Calculated properties

Compound  Symmetry  System  Functional  Electron effective mass [m0]
ZrGeSi2O8  C2/m  +2.4% biaxial strain in the (001) plane  r2SCAN meta-GGA  1.19
tetragonal SrZrO3  I4/mcm  -2% uniaxial strain along [110]  DFT (PBE)  0.72